According to DD-PBE0 on HSE06 geometries, a carbon interstitial defect next to a carbon interstitial defect (C<sub>i</sub>–C<sub>i</sub>) in diamond cubic Si (Fd-3m) (charge -1, spin 1/2, about Cs symmetry, nucleus: Si with 4 Si at 2.32 to 2.36 Å, 5.12 Å from the atom with the most spin, mean of 2 alike) (remark: the isotropic part lacks core polarization) has an isotropic ²⁹Si hyperfine coupling a of -18.0 MHz and an axial ²⁹Si hyperfine coupling b (A∥ = a + 2b) of -1.81 MHz.
At the HSE06 level, Mn on Si's site in 4H-SiC (P63mc) (4H polytype, charge +1, spin 1, on the hexagonal site of Si, about C3v symmetry, nucleus: Si with 4 C at 1.88 to 1.90 Å, 3.1 Å from the atom with the most spin, mean of 9 alike) (remark: may be spin-contaminated; the isotropic part lacks core polarization) shows an isotropic ²⁹Si hyperfine coupling a of -14.5 MHz and an axial ²⁹Si hyperfine coupling b (A∥ = a + 2b) of -1.10 MHz.